Simulation summary

Task: estimate the DFT-PBE result for a (010) slab of cobalt nickel germanide (CoNiGe2) in Pmc21 (11.9 Å slab).
Answer: work function φ 4.40 eV

Q: What does DFT-PBEsol give for ZrHfSrBaO6 in Pmmm?
A: The mass density is 6.878 g/cm3, the average nearest-neighbor distance ⟨dNN⟩ is 2.243 Å, the unit-cell edge length a is 4.145 Å, the b lattice parameter is 5.865 Å, the length of lattice vector c is 5.866 Å and the mean nearest-neighbour (NN) distance of hafnium for a coordination number of 6 is 2.072 Å.

Q: What does DFT (LDA) give for an atomically thin sheet of Sb2SSeTe in R3m (N = 2 layers) (remark: doubtful)?
A: The electron affinity (EA) is 4.37 eV.

Task: estimate the r²SCAN+rVV10 result for an atomically thin sheet of GeBi2Te4 in R3m (number of layers: 1) (remark: doubtful).
Answer: electron affinity (EA) 4.16 eV